## trigonal Ba3Ga3Ge2SbO14 [P321, No. 150]
DFT (PBEsol) results
remark: without LO-TO splitting
highest phonon wavenumber at q = 0 (without LO–TO splitting): 795 1/cm

## A15 V3Ge [Pm-3n]
PET-OMAD-S (machine-learned potential) results
remark: without LO-TO splitting
highest phonon wavenumber at q = 0 (without LO–TO splitting): 266 1/cm

## L12 Pt3Pd, on the lattice of Pt3Ag
PET-OMat-S (machine-learned potential) results
remark: without LO-TO splitting
highest phonon wavenumber at q = 0 (without LO–TO splitting): 180 1/cm

## tetragonal AgCuZn2 [I4/mmm, No. 139]
DFT (PBEsol) results
remark: without LO-TO splitting
highest phonon wavenumber at q = 0 (without LO–TO splitting): 200 1/cm